Computed values

Task: estimate the r2SCAN+rVV10 result for C16H18Cl2N2O10Pd in P-1.
Answer: volume 10.2 Å³ per atom

Task: estimate the r2SCAN+rVV10 result for Cs6Au2I2Br in C2/m.
Answer: volume 55.2 Å³ per atom